DFT results

Si6C5Ge in Pm was studied in r2SCAN, where its DOS near E$_F$ (about ±0.4 eV) equals 0.080 states/eV per atom. W$_{\mathrm{Nb}}^{0}$ in orthorhombic Mo1 Nb2 Ta1 W4 in Pmmm (cell size N$_{atoms}$ = 32) was studied in r2SCAN, where its DOS near E$_F$ (about ±0.4 eV) equals 0.477 states/eV per atom. cubic Ag1 Ba1 Si1 in P2$_1$3 was studied in MS2, where its DOS near E$_F$ (about ±0.4 eV) equals 0.513 states/eV per atom. Within LDA, tetragonal Au2 Bi1 In2 Sb1 in P$\bar{4}$m2 is found to have a DOS near E$_F$ (about ±0.4 eV) of 0.405 states/eV per atom. Within PBEsol, Ni$_{\mathrm{V}}$ in cubic F6 Li1 Rb2 V1 in Fm$\bar{3}$m (1-in-4 replacement) (remark: doubtful: the average over energy may be far from the value at the Fermi level itself, and can even change the other way) is found to have a DOS near E$_F$ (about ±0.4 eV) of 0.331 states/eV per atom. monoclinic Al4 As1 Ga4 N7 in Cm was studied in PBEsol+D3, where its DOS near E$_F$ (about ±0.4 eV) equals 0.038 states/eV per atom. Zn$_{\mathrm{Ge}}$ in tetragonal Ge1 Hf2 in I4/mcm (1-in-8 replacement) was studied in rev-vdW-DF2, where its DOS near E$_F$ (about ±0.4 eV) equals 0.590 states/eV per atom. Sr3NiAl3Ge2 in P-62m was studied in HSE06, where its DOS near E$_F$ (about ±0.4 eV) equals 0.367 states/eV per atom, its Hill-averaged shear modulus G$_H$ equals 37.63 GPa, its aggregate Young's modulus Y (VRH) equals 92.33 GPa, its c$_{11}$ equals 87.98 GPa, its c$_{12}$ equals 32.29 GPa and its c$_{13}$ equals 39.48 GPa. A neutral N interstitial in Sc8SnSb5 in I-4 (28-atom cell) was studied in LDA, where its DOS near E$_F$ (about ±0.4 eV) equals 0.833 states/eV per atom. Within r2SCAN, Sr$_{\mathrm{Ca}}^{0}$ (next to 2 Ba and 6 Sr) in rhombohedral Ba2 Ca3 Sr2 in R$\bar{3}$m (cell size N$_{atoms}$ = 28) is found to have a DOS near E$_F$ (about ±0.4 eV) of 1.383 states/eV per atom. Within LDA, V substituting for Ti in TiAl2 in P63/mmc (1 in 12) is found to have a DOS near E$_F$ (about ±0.4 eV) of 0.516 states/eV per atom. Nb$_{\mathrm{Hf}}$ (13-fold site) in tetragonal Hf4 Rh1 Zn1 in P4/mmm (1-in-16 replacement) was studied in r²SCAN+D3(BJ), where its DOS near E$_F$ (about ±0.4 eV) equals 0.592 states/eV per atom.